DFT results

1. orthorhombic AgCoSi$_2$ [Pmn2$_1$]: r2SCAN meta-GGA density of states within about 0.2 eV of the Fermi energy 0.391 states/eV per atom
2. cubic Al$_3$Co$_4$Fe [Im$\bar{3}$m]: DFT (PBE) density of states within about 0.2 eV of the Fermi energy 0.382 states/eV per atom, spin polarization near the Fermi level 91.57 %, largest atomic spin magnetic moment 2.647 μB
3. rhombohedral P$_3$Sn$_4$ [R$\bar{3}$m], +1.5% uniaxial strain along [11-20], other dimensions held: DFT (PBE) density of states within about 0.2 eV of the Fermi energy 0.325 states/eV per atom, strain energy per atom 1.663 meV/atom, applied uniaxial stress (σ > 0 for tension) 1.500 GPa
4. orthorhombic GeNi [Pnma], -1.6% biaxial strain in the (100) plane: DFT (PBE) density of states within about 0.2 eV of the Fermi energy 0.293 states/eV per atom
5. orthorhombic Al$_2$Cu [Cmmm]: DFT-LDA density of states within about 0.2 eV of the Fermi energy 0.344 states/eV per atom
6. orthorhombic Ba$_2$FeNbO$_6$ [Amm2], -1.5% biaxial strain in the (001) plane: DFT (PBE) density of states within about 0.2 eV of the Fermi energy 0.253 states/eV per atom, spin polarization near the Fermi level -46.92 %, largest atomic spin magnetic moment 3.506 μB, strain energy per atom 4.954 meV/atom, average in-plane stress (σ$_{xx}$ + σ$_{yy}$)/2 (tensile > 0) -3.559 GPa
7. trigonal AuCuSn$_2$ [P$\bar{3}$m1]: MS2 density of states within about 0.2 eV of the Fermi energy 0.334 states/eV per atom, average band velocity magnitude at E$_F$ 11.16 10⁵ m/s
8. trigonal CGe$_3$ [P3m1], -0.8% biaxial strain in the (0001) plane: DFT-LDA density of states within about 0.2 eV of the Fermi energy 0.211 states/eV per atom